First-principles data

Crystal; Space group; System; Functional; Remark; Result
CsCuAs; C2/m; -0.5% biaxial strain in the (100) plane; r²SCAN; doubtful: the k-mesh, or the interpolation on it, may be too coarse; "mean distance to the nearest neighbour 2.721 Å; shortest distance from Cu to its first shell of neighbours 2.313 Å; longest distance from Cu to its first shell of neighbours 2.510 Å"
Ba2CaRu3O9; R-3m; on the lattice of Ba2SrRu3O9; r²SCAN; -; "mean distance to the nearest neighbour 2.155 Å; mean distance from the Ca site to its 12 nearest neighbours 2.862 Å"
CHfSiZr; R3m, no. 160; using the HfTaCSi cell parameters; r²SCAN; -; "mean distance to the nearest neighbour 2.365 Å; mean distance from the Zr site to its 3 nearest neighbours 2.275 Å"
Cs2O2Sn; P-1, no. 2; using the Cs2PbO2 cell parameters; r²SCAN; -; "mean distance to the nearest neighbour 2.417 Å; mean distance from the Sn site to its 3 nearest neighbours 2.085 Å"